DFT results

Calculations on the (101) surface plane of tetragonal Co1 Ti4 Zr1 in P4/mmm (film thickness 11.4 Å) with r²SCAN yield a work function of 3.5 eV.
With r2SCAN+D4, we obtain for monoclinic Mg1 O6 Zn5 in C2/m a mean electron mass of 0.24 m_e.